First-principles data

DFT-HSE06 run on 4H-SiC [P63mc], interstitial C, in its lowest form at each charge (remark: the spin is unsure; not checked against measurements) finished: lowest principal value of the elastic dipole (positive if it expands the crystal) (charge 0) = 11.3 eV, middle principal value of the elastic dipole (positive if it expands the crystal) (charge 0) = 13.6 eV, highest principal value of the elastic dipole (positive if it expands the crystal) (charge 0) = 32.2 eV
DD-r2SCAN run on monoclinic HfO2, C atom occupying an O lattice site, charge-state-specific ground-state geometry (remark: the supercell may bias an open shell's anisotropy; not checked against measurements) finished: lowest principal value of the elastic dipole (positive if it expands the crystal) (charge +3, Fermi level at the valence band top) = -8.0 eV, middle principal value of the elastic dipole (positive if it expands the crystal) (charge +3, Fermi level at the valence band top) = 0.6 eV, highest principal value of the elastic dipole (positive if it expands the crystal) (charge +3, Fermi level at the valence band top) = 7.4 eV